First-principles data

At the rev-vdW-DF2 level, the band of the O-H stretch of hydrogen-bonded OH bonded to Si (one mode per cell) at the reacting site after the step O-SiMe3* + InMe3 → O-InMe2* + SiMe4 (earlier: SiMe3(NMe2) binds at O-H and loses NMe2 as HNMe2) on α-cristobalite SiO2(101) with 4.9 single silanols per nm² (1.6 nm² cell) (remark: not checked against measurements; the product may have lower forms) shows an integrated IR absorption intensity per cell, polarised along the surface normal of 6.3 km/mol.